{"formula": "Bi substituted at the Mo position in non-crystalline Mo₂C", "case": "unweighted average over sites", "xc": "r2SCAN meta-GGA", "remark": "not checked against measurements; a learned potential made the glass; some hops end in hardly any well; some hops differ from the host atom's; only 2 sites gave a value; sites were chosen for an easy hop of the host's atom", "difference in vacancy-mediated diffusion activation energy from Mo self-diffusion, taken as barrier difference less vacancy binding energy [eV]": -1.52}